Simulation summary

formula & theory & Ti-N bond length within the adsorbate [Å] & N-H bond length within the adsorbate [Å] \\
\hline
Ti(HI)(NH)I3 adsorbed on N/Ti-terminated TiN(100) & rev-vdW-DF2 & 1.83 & 1.02 \\